{"compound": "Rb3Mg2Cl7", "space_group": "I4/mmm", "method": "r²SCAN+rVV10 shifted to the HSE06 gap", "onset of direct absorption at 1 per μm [eV]": 6.49, "theoretical onset above band gap [eV]": 0.33, "onset of direct absorption at 10 per μm [eV]": 7.25, "direct absorption at 589 nm [per μm]": 0.00, "efficiency of an ideal solar cell 0.5 μm thick by direct absorption [%]": 0.0}
{"compound": "CaAl3AmO7", "space_group": "P2_1", "method": "r²SCAN shifted to the HSE06 gap", "onset of direct absorption at 1 per μm [eV]": 3.44, "theoretical onset above band gap [eV]": 0.02, "onset of direct absorption at 10 per μm [eV]": 5.69, "direct absorption at 589 nm [per μm]": 0.00, "efficiency of an ideal solar cell 0.5 μm thick by direct absorption [%]": 1.2}